1. Mg2CuTeO6 (space group No. 1), neutral vacant O site (site 1 of 6), 30-atom cell: DFT-r2SCAN average outward breathing displacement of the defect's nearest neighbours 0.142 angstrom, max. displacement of host atoms 0.438 angstrom
2. HfTa5N6 (space group P-3m1), neutral N vacancy (site 1 of 3), 48-atom cell: DFT-r2SCAN average outward breathing displacement of the defect's nearest neighbours 0.046 angstrom, max. displacement of host atoms 0.051 angstrom
3. Sn4S5 (space group No. 87), neutral vacant Sn site, 36-atom cell: DFT-r2SCAN average outward breathing displacement of the defect's nearest neighbours 0.156 angstrom, max. displacement of host atoms 0.304 angstrom
4. Ge5Si2 (space group No. 8), neutral vacant Si site (site 1 of 4), 42-atom cell: DFT-r2SCAN average outward breathing displacement of the defect's nearest neighbours -0.220 angstrom, max. displacement of host atoms 0.350 angstrom
5. TiMoAlN (space group No. 164), neutral vacant Mo site, 32-atom cell: DFT-r2SCAN average outward breathing displacement of the defect's nearest neighbours -0.062 angstrom, max. displacement of host atoms 0.167 angstrom
6. MgZn2WO6 (space group No. 146), neutral vacant W site, 40-atom cell: DFT-r2SCAN average outward breathing displacement of the defect's nearest neighbours 0.237 angstrom, max. displacement of host atoms 0.429 angstrom
7. Mg3ZrIr4 (space group Im-3m), neutral Ir-on-Zr antisite, 32-atom cell: DFT-r2SCAN average outward breathing displacement of the defect's nearest neighbours -0.038 angstrom, max. displacement of host atoms 0.038 angstrom
8. MgY4Ag5 (space group No. 123), neutral vacant Ag site (site 1 of 3), 40-atom cell: DFT-r2SCAN average outward breathing displacement of the defect's nearest neighbours -0.040 angstrom, max. displacement of host atoms 0.112 angstrom
9. FeCoNiGa (space group No. 119), neutral antisite Fe on the Ga sublattice, 32-atom cell: DFT-PBEsol average outward breathing displacement of the defect's nearest neighbours -0.023 angstrom, max. displacement of host atoms 0.046 angstrom
10. ZrCr2Al4 (space group No. 139), neutral antisite Zr on the Al sublattice, 28-atom cell: DFT-r2SCAN average outward breathing displacement of the defect's nearest neighbours 0.058 angstrom, max. displacement of host atoms 0.162 angstrom
11. WTi3O8 (space group Pmm2), neutral O vacancy (site 1 of 6), 24-atom cell: DFT-r2SCAN average outward breathing displacement of the defect's nearest neighbours -0.401 angstrom, max. displacement of host atoms 0.683 angstrom
12. Fe5Pt6Ni (space group No. 65), neutral vacant Fe site (site 2 of 3), 36-atom cell: DFT-r2SCAN average outward breathing displacement of the defect's nearest neighbours -0.030 angstrom, max. displacement of host atoms 0.104 angstrom
13. Hf2S3Se (space group P3m1), neutral S vacancy (site 3 of 3), 24-atom cell: r2SCAN+D3(BJ) average outward breathing displacement of the defect's nearest neighbours 0.075 angstrom, max. displacement of host atoms 0.075 angstrom
14. GaAl5P3As3 (space group No. 25), neutral vacant Al site (site 1 of 5), 24-atom cell: DFT-PBEsol average outward breathing displacement of the defect's nearest neighbours -0.179 angstrom, max. displacement of host atoms 0.187 angstrom
15. NbCo4Ni (space group No. 216), neutral vacant Ni site, 24-atom cell: DFT-r2SCAN average outward breathing displacement of the defect's nearest neighbours 0.021 angstrom, max. displacement of host atoms 0.034 angstrom
16. Zr5P2Se4 (space group No. 12), neutral vacant Se site (6-fold site), 33-atom cell: rVV10 average outward breathing displacement of the defect's nearest neighbours 0.013 angstrom, max. displacement of host atoms 0.082 angstrom